DFT results

- W4Se5O3 [Cm]: PET-MAD-S 1.6+D3(BJ) (machine-learned potential) lowest optical phonon at the zone centre (negative if imaginary) 13.26 cm⁻¹
- hexagonal Al2FeNb6 [P-62m, no. 189]: PET-OMat-S (machine-learned potential) lowest optical phonon at the zone centre (negative if imaginary) 114.2 cm⁻¹
- cubic FeRuTaTl [F-43m, no. 216]: MACE-MPA-0 (machine-learned potential) lowest optical phonon at the zone centre (negative if imaginary) 124.0 cm⁻¹
- Ta8V [I4/mmm]: SevenNet-l3i5 (machine-learned potential) lowest optical phonon at the zone centre (negative if imaginary) 59.67 cm⁻¹
- tetragonal Mn2NbV3 [P4/mmm, no. 123]: r2SCAN meta-GGA lowest optical phonon at the zone centre (negative if imaginary) 118.3 cm⁻¹
- rhombohedral AsMg2O6Y [R3, no. 146]: SevenNet-l3i5 (machine-learned potential) lowest optical phonon at the zone centre (negative if imaginary) 160.3 cm⁻¹
- monoclinic CdCuS2Tl [P2/c, no. 13]: PET-MAD-S 1.6 (machine-learned potential) lowest optical phonon at the zone centre (negative if imaginary) 31.63 cm⁻¹
- orthorhombic Li2S2SeSi [Imm2, no. 44]: PET-OMAD-S (machine-learned potential) lowest optical phonon at the zone centre (negative if imaginary) 94.46 cm⁻¹
- ZnRhSi2 [P4/nmm]: PET-OMAD-S (machine-learned potential) lowest optical phonon at the zone centre (negative if imaginary) 73.03 cm⁻¹
- monoclinic IrSr2 [C2/m, no. 12]: HSE06 hybrid DFT lowest optical phonon at the zone centre (negative if imaginary) 43.13 cm⁻¹
- rhombohedral CdHgSTe [R3m, no. 160], +1% biaxial strain in the (0001) plane: SG4 lowest optical phonon at the zone centre (negative if imaginary) 23.50 cm⁻¹
- rhombohedral Hf2Mn3Ta [R-3m, no. 166]: MACE-MPA-0 (machine-learned potential) lowest optical phonon at the zone centre (negative if imaginary) 92.32 cm⁻¹
- triclinic C15H10O2 [P-1, no. 2], at 2 GPa: rVV10 (remark: doubtful: the cell isn't fully relaxed) lowest optical phonon at the zone centre (negative if imaginary) 40.69 cm⁻¹
- CdHg5S5Se [P3m1]: Stillinger-Weber (force field) lowest optical phonon at the zone centre (negative if imaginary) 27.34 cm⁻¹
- rhombohedral Co2Cu3 [R-3m, no. 166]: PET-OMat-S (machine-learned potential) lowest optical phonon at the zone centre (negative if imaginary) 68.72 cm⁻¹
- tetragonal Cd2Pd3Sc [P4/mmm, no. 123]: BEEF-vdW lowest optical phonon at the zone centre (negative if imaginary) 77.89 cm⁻¹
- hexagonal CaHMgP [P63mc, no. 186]: MACE-MPA-0 (machine-learned potential) lowest optical phonon at the zone centre (negative if imaginary) 109.0 cm⁻¹
- HfS2Te2Zr, atomically thin sheet, +1% uniaxial strain in its plane, at right angles to a shortest lattice vector: CHGNet 0.3.0 (machine-learned potential) lowest optical phonon at the zone centre (negative if imaginary) -27.93 cm⁻¹
- monoclinic C10H8I2N2Pt [C2/c, no. 15], at 2 GPa: r²SCAN+D3(BJ) lowest optical phonon at the zone centre (negative if imaginary) 17.73 cm⁻¹
- rhombohedral CoMn7 [R-3m, no. 166]: SevenNet-0 (machine-learned potential) lowest optical phonon at the zone centre (negative if imaginary) 57.54 cm⁻¹
- monoclinic Cd2O10P2U [C2/m, no. 12]: r2SCAN meta-GGA lowest optical phonon at the zone centre (negative if imaginary) 57.97 cm⁻¹
- PbZn2O3 [Immm]: DFT (PBEsol) lowest optical phonon at the zone centre (negative if imaginary) -147.4 cm⁻¹, mean electronic relative permittivity 7.090, long-wavelength refractive index (mean over directions) 2.663
- tetragonal Hf2O8TiZr [P-42m, no. 111], -1% biaxial strain in the (001) plane: DFT (PBEsol) lowest optical phonon at the zone centre (negative if imaginary) 100.7 cm⁻¹, mean electronic relative permittivity 5.656, long-wavelength refractive index (mean over directions) 2.378, birefringence (extraordinary less ordinary index) -0.003
- NiAgRh3 [Cm]: MACE-MPA-0 (machine-learned potential) lowest optical phonon at the zone centre (negative if imaginary) 98.32 cm⁻¹